When Co2Ni3 [C2/m] is calculated with MEAM (force field), the volume is 11.0 Å³ per atom. We ran PET-MAD-S 1.6 (machine-learned potential) on Al2BP2As [P3m1] and found that its volume is 18.3 Å³ per atom. When HfNiSi2 [P2_1/m] is calculated with PBEsol, the volume is 14.1 Å³ per atom. When Rh2PdPtO4 [P2/m] is calculated with r²SCAN, the volume is 12.0 Å³ per atom.